DFT (LDA) run on Se (R-3m), at 1 GPa (remark: doubtful: it includes the strain energy of another functional's geometry) finished: enthalpy difference with respect to the P3221 structure = 63.50 meV atom⁻¹